DFT results

Task: estimate the PBE result for triclinic ScInGa2N4 (P1) (remark: doubtful: it includes the strain energy of another functional's geometry).
Answer: ΔH_mix relative to InGaN2 (Cm) and ScGaN2 (Cm) 0.266 meV atom⁻¹